Simulation summary

anatase titanium(IV) oxide, titanium–oxygen divacancy, charge -1, spin 1/2, about Cs symmetry, nucleus: Ti with 6 O at 1.80 to 2.18 Å, 1.98 Å from the atom with the most spin, mean of 2 alike
functional: r2SCAN on HSE06 geometries
remark: this charge is never the stable one; in a test radical the isotropic part was over 25% off the all-electron value
isotropic ⁴⁷Ti hyperfine coupling a: 6.59 MHz
axial ⁴⁷Ti hyperfine coupling b (A∥ = a + 2b): -0.21 MHz